Simulation summary

Calculations on TaGaCa2O6 (space group I4/m) with SevenNet-l3i5+D3(BJ) (machine-learned potential) yield an E_form of -2.83 eV atom⁻¹.
Calculations on Al2ScYN4 (space group C2/m) with PBE0 yield a calculated E_gap of 2.56 eV.
Calculations on K2NiF4-type SnSr2O4 (space group I4/mmm) (biaxially strained by +1.2% in the (100) plane) with PBE yield a mean atomic volume of 16.0 A^3/atom.
With vdW-DF-C09, we obtain for B2NP (space group P-6m2) a mean atomic volume of 11.8 A^3/atom.
Calculations on SnGeTe2 (space group R3m) with LDA yield a mean atomic volume of 27.6 A^3/atom.
Calculations on PtCo2Fe3 (space group P-3m1) with r²SCAN yield an E_form of -0.20 eV atom⁻¹.
Calculations on Zn3HgS4 (space group P3m1) (biaxially strained by +0.75% in the (0001) plane) with HSE06@PBE yield a calculated direct band gap of 1.768 eV.
With PBE, we obtain for ZnMgGeO4 (space group I212121) an E_form of -1.91 eV atom⁻¹.
Calculations on AlGaO3 (space group P21) (ε_[100] = +1.5%, uniaxial) with GLLB-SC yield an electron effective mass of 0.47 m_e.
Calculations on a freestanding sheet of HfO2 with HSE06 yield an ionisation energy of 9.03 eV.
Calculations on PbHfSr2O6 (space group Fm-3m) with PBE yield an incompressibility of 134 GPa.
Calculations on beta-InSe (biaxially strained by +1.5% in the (0001) plane, cell otherwise fixed) with MACE-MPA-0+D3(BJ) (machine-learned potential) yield a lowest optical phonon frequency at Γ (imaginary shown as negative) of 16.62 cm^-1.
Calculations on γ-CuTi (biaxially strained by +0.5% in the (100) plane) with EAM (force field) yield an elastic strain energy of 0.079 meV/atom and an average in-plane stress (tensile positive) of 0.234 GPa.
With PET-OMat-S (machine-learned potential), we obtain for Ga3PAsSb (space group Imm2) an elastic-constant Debye temperature TD of 303.9 K.
Calculations on CuPt-ordered Ga2AsSb (space group R3m) (biaxially strained by -0.75% in the (0001) plane) with r²SCAN+D3(BJ) yield a density of states within about 0.2 eV of the Fermi energy of 0.010 states/eV per atom.
Calculations on NaLi4F5 (space group R-3m) with PBE yield an electron effective mass of 0.96 m_e.